First-principles data

At the r²SCAN+rVV10 level, the B adatom defect in free-standing monolayer h-BN (remark: such values missed their lab check) shows a donor level (+1/0) above Ev of 1.40 eV, a (+1/0) transition level referenced to vacuum of -4.64 eV, an acceptor level (0/-1) above Ev of 3.85 eV and a (0/-1) transition level referenced to vacuum of -2.19 eV.
At the HSE level, the Li_Zn–V_O complex in IGZO [P2/m, No. 10] (ordered cation arrangement, most stable geometry at each charge q) (remark: not checked against measurements) shows a transition level (+1/-1) above Ev of 2.89 eV, a pressure coefficient of the (+1/-1) charge transition level with respect to the valence band edge of -9 meV/GPa and a pressure derivative of the (+1/-1) level depth below the conduction-band minimum of 32 meV/GPa.
According to r²SCAN, the point defect Br_O in alpha-aluminum oxide (total magnetic moment 0 μB for q = +1 and 1 μB for q = 0) (remark: one charge is never the lowest (negative U); one charge would lose its carrier to a band; this method missed its lab check) has a donor level (+1/0) above Ev of 7.20 eV and a donor level (+1/0) below Ec of -0.05 eV.
According to dielectric-dependent range-separated hybrid r²SCAN, complex of Hf_W and a nearby H adatom in unsupported monolayer 2H-WS2 (remark: the same atoms are lower as another defect; such values missed their lab check) has an acceptor level (0/-1) above Ev of 1.16 eV, an acceptor level (0/-1) below Ec of 1.77 eV and a (0/-1) transition level referenced to vacuum of -5.27 eV.
At the DD-r²SCAN level, the point defect Si_i in α-quartz silica (μ_tot(q = +2) = 0 μB, μ_tot(q = +1) = 1 μB, q = +2 in a metastable atomic configuration) shows a double donor level (+2/+1) above Ev of 5.35 eV and a double donor level (+2/+1) below Ec of 5.23 eV.
At the G0W0@r²SCAN + r²SCAN relaxation energies level, the point defect Cd_Si in zinc-blende GeSi [F-43m, No. 216] (remark: a charge may not be stable; not converged with the cell's size; not checked against measurements) shows a double acceptor level (-1/-2) above Ev of 0.79 eV.
According to HSE, the point defect Li_Ga in gallium arsenide (remark: spin-orbit coupling matters here, and is left out; may be too deep) has a double acceptor level (-1/-2) above Ev of 0.43 eV and a double acceptor level (-1/-2) below Ec of 0.92 eV. Measurements on GaAs (F-43m) find a defect level above the valence band of 0.05 eV (for Li, acceptor, second of two levels).
According to HSE, W-site Au in free-standing 2H-WSe2 single layer (remark: such values missed their lab check) has a donor level (+1/0) above Ev of 0.44 eV, a donor level (+1/0) below Ec of 1.64 eV, a (+1/0) transition level referenced to vacuum of -5.04 eV, an acceptor level (0/-1) above Ev of 1.36 eV, an acceptor level (0/-1) below Ec of 0.72 eV and a (0/-1) transition level referenced to vacuum of -4.11 eV.
At the G0W0@r²SCAN + r²SCAN relaxation energies level, the point defect Pt_i in ferroelectric orthorhombic zirconium dioxide (remark: a lower state may be missing; spin-orbit coupling matters here, and is left out; less sure for a partly filled d or f shell; an unsure finite-size correction; the host's gap may be too narrow; not converged with the cell's size; not checked against measurements) shows a transition level (+4/+2) above Ev of 1.57 eV.
At the HISS level, the point defect Ni_Hf in monoclinic hafnia [P21/c, No. 14] (total magnetic moment 1 μB for q = -1 and 2 μB for q = -2) (remark: the spin is unsure; this method missed its lab check) shows a double acceptor level (-1/-2) above Ev of 1.69 eV and a double acceptor level (-1/-2) below Ec of 4.88 eV.
According to r²SCAN+rVV10, Se-site C in free-standing 2H-MoSe2 single layer (remark: such values missed their lab check) has an acceptor level (0/-1) above Ev of 1.18 eV, an acceptor level (0/-1) below Ec of 0.39 eV, a (0/-1) transition level referenced to vacuum of -4.40 eV, a double acceptor level (-1/-2) above Ev of 2.15 eV, a double acceptor level (-1/-2) below Ec of -0.58 eV and a (-1/-2) transition level referenced to vacuum of -3.43 eV.
According to r²SCAN, the point defect N_i in beta-silicon nitride [P63/m, No. 176] (ground-state configuration in each charge state) (remark: not checked against measurements) has a donor level (+1/0) above Ev of 0.58 eV, a pressure coefficient of the (+1/0) charge transition level with respect to the valence band edge of -2 meV/GPa and a pressure derivative of the (+1/0) level depth below the conduction-band minimum of 16 meV/GPa.